At the PBE level, YGaAlN3 (Cm, monoclinic) (-0.75% [001] uniaxial strain) shows an energy relative to the unstrained cell of 0.460 meV/atom and a uniaxial stress, positive in tension of -1.339 GPa.

According to PET-OMat-S (machine-learned potential), KAuS5 (Ibam, orthorhombic) (sheared by +2.4% between the [010] and [001] axes) has an energy relative to the unstrained cell of 0.142 meV/atom and a shear stress of 0.071 GPa.

At the PBEsol level, Ce2CdHgO6 (R32, rhombohedral) (+3.6% biaxial (11-20) strain at constant perpendicular cell length) shows an energy relative to the unstrained cell of 30.05 meV/atom and a mean in-plane stress, positive in tension of 8.611 GPa.

According to PBEsol, Ta2As3P (Cm, monoclinic) (-1% [001] uniaxial strain) has an energy relative to the unstrained cell of 1.425 meV/atom and a uniaxial stress, positive in tension of -2.670 GPa.

According to PBE, Ga2PSb (R3m, rhombohedral) ((11-20) in-plane biaxial strain of -2.4%) has an energy relative to the unstrained cell of 11.94 meV/atom and a mean in-plane stress, positive in tension of -3.117 GPa.

According to PBEsol, In2Ga3AsN4 (P1, triclinic) (+1.6% [001] uniaxial strain) has an energy relative to the unstrained cell of 2.044 meV/atom and a uniaxial stress, positive in tension of 2.778 GPa.

At the EAM (force field) level, Zr5CuPb3 (P63/mcm) (-1% biaxial strain in the (0001) plane) (remark: doubtful: it relaxed to a cell whose proportions differ from the given one's by over 8%) shows an energy relative to the unstrained cell of 1.229 meV/atom and a mean in-plane stress, positive in tension of -0.769 GPa.

According to PBEsol, Na2Sb2TeSe3 (Pm, monoclinic) ((001) in-plane biaxial strain of -2%) has an energy relative to the unstrained cell of 5.598 meV/atom and a mean in-plane stress, positive in tension of -1.619 GPa.